DFT results

According to PBEsol on HSE06 geometries, the V_Si–O_C pair in 4H-SiC (4H polytype, charge -1, spin 1/2, on the hexagonal site of C and the quasi-cubic site of Si, about C1 symmetry, nucleus: C with 3 Si at 1.78 to 1.79 Å, 3.37 Å from the atom with the most spin) has a ¹³C Fermi contact term a of 27.9 MHz, a dipolar ¹³C hyperfine coupling constant T (A∥ = a_iso + 2T) of 12.5 MHz and an atomic spin population (Voronoi partitioning) of 0.145 electrons.